DFT results

CoCp2 adsorbed on α-cristobalite SiO2(101) with 4.9 single silanols per nm², coverage 0.61 per nm², intact / HSE06-D3//r2SCAN+rVV10 (remark: the same calculation in r2SCAN+rVV10 missed its lab check) / adsorption energy (negative if bound): -0.77 eV
Ge dangling bond with two Ge and one Si back-bond near the SiO2/Si0.25Ge0.75(001) interface, the Si0.25Ge0.75 relaxed, 0.5 Å into the Si0.25Ge0.75 from interface 2, total charge 0, reaction: Ge• + H2O → Ge-OH + H / HISS (remark: one path at one site in one model; the released atom ends up bonded, not free; not checked against measurements) / energy change from the isolated neutral dangling bond and gaseous H2O to the initial state: -0.04 eV / energy of the transition state with respect to the neutral dangling bond plus free H2O: 1.65 eV / energy of the reaction-path end point relative to the neutral dangling bond and H2O at infinite separation: 0.64 eV
Mo(CH3NCH2) on Si-terminated tetragonal MoSi2(112) / rev-vdW-DF2 (remark: this method missed its lab check) / E_f (vs. Mo(s), CH4(g), NH3(g), H2(g)): 1.34 eV
W(110) (clean surface), reaction [C5H14NSi]* + SiH2I2 → I* + [C5H14NSi]SiH2I* at a full inhibitor layer of (dimethylamino)trimethylsilane (bound by SiMe3(NMe2) → SiC5H14N* + ½ H2; 2.0 per nm²), 1.48 nm² of surface per supercell / r2SCAN+rVV10 (remark: not checked against measurements; a product has no bond to the surface, and might desorb; other bonds change too) / ΔE, separated reactants → adsorbed products: -2.15 eV